ThFeC (P42/mmc) was studied in DFT-PBEsol, where its bulk modulus B0 equals 153 GPa. Li2BeGeO4 (I-4) was studied in DFT-r2SCAN, where its bulk modulus B0 equals 110 GPa. Within DFT-PBEsol, Zr2VFe3 (P63/mmc, hexagonal) is found to have a bulk modulus B0 of 178 GPa. MoCo (P4/mmm, tetragonal) was studied in DFT-r2SCAN, where its bulk modulus B0 equals 223 GPa. Within DFT-r2SCAN, WMnB (Cmcm, orthorhombic) is found to have a bulk modulus B0 of 196 GPa. Within DFT-r2SCAN, Ba3Ti3H2O6 (Cmcm, orthorhombic) is found to have a bulk modulus B0 of 100 GPa. CuNi2O3 (Ama2) was studied in r2SCAN+U, where its bulk modulus B0 equals 200 GPa. Within DFT-r2SCAN, MnGa3As4 (P-43m) is found to have a bulk modulus B0 of 67 GPa.